{"compound": "WMoSe2S2", "space_group": "No. 187", "system": "4/4 superlattice", "method": "PBE+D3(BJ)", "B0 [GPa]": 61}
{"compound": "Cd4S2TeSe", "space_group": "P-4m2", "system": "1 + 1 superlattice", "method": "PET-MAD-S 1.6 (machine-learned potential)", "B0 [GPa]": 50}
{"compound": "Fe2Co2NiPt", "space_group": "P4mm", "system": "1 + 1 superlattice", "method": "MACE-MPA-0 (machine-learned potential)", "B0 [GPa]": 188}
{"compound": "Hf5Nb", "space_group": "No. 8", "method": "PET-OMAD-S (machine-learned potential)", "B0 [GPa]": 103}
{"compound": "SrPtAl", "space_group": "No. 187", "method": "PET-OMat-S (machine-learned potential)", "B0 [GPa]": 54}
{"compound": "SnPbCSi", "space_group": "No. 6", "system": "2/2 superlattice", "method": "PET-OMAD-S (machine-learned potential)", "B0 [GPa]": 71}
{"compound": "Nb3Hg", "space_group": "No. 223", "method": "SevenNet-0 (machine-learned potential)", "B0 [GPa]": 178}
{"compound": "Co2Ni2SiGe3", "space_group": "No. 1", "system": "2/2 superlattice", "method": "MACE-MPA-0 (machine-learned potential)", "B0 [GPa]": 150}
{"compound": "Cd3HgSeSTe2", "space_group": "No. 156", "system": "1/1 superlattice", "method": "DFT (LDA)", "B0 [GPa]": 51}
{"compound": "Ti2Ta2CN", "space_group": "No. 35", "system": "2/2 superlattice", "method": "PET-OMat-S (machine-learned potential)", "B0 [GPa]": 220}
{"compound": "Ni6FePt", "space_group": "Fm-3m", "system": "1 + 1 superlattice", "method": "EAM (force field)", "B0 [GPa]": 195}
{"compound": "CuAu-ordered Ga2SbAs", "system": "1/1 superlattice", "method": "DFT (r2SCAN)", "B0 [GPa]": 62}
{"compound": "Al2SbAs", "space_group": "No. 115", "system": "1/1 superlattice", "method": "PBE+D3(BJ)", "B0 [GPa]": 63}
{"compound": "TiMoS4", "space_group": "No. 187", "method": "GFN1-xTB (tight binding)", "remark": "doubtful: it relaxed to a cell whose proportions differ from the given one's by over 8%", "B0 [GPa]": 55}
{"compound": "Zn2Cd2S2TeSe", "space_group": "P-421m", "system": "2 + 2 superlattice", "method": "PET-OMAD-S (machine-learned potential)", "B0 [GPa]": 57}
{"compound": "PdNiSe4", "space_group": "No. 10", "method": "PET-OMat-S (machine-learned potential)", "B0 [GPa]": 55}